DFT results

1. Br<sub>6</sub>In<sub>2</sub>Pb [R3]: r²SCAN (remark: without LO-TO splitting) ω<sub>max</sub>(Γ) 181 cm⁻¹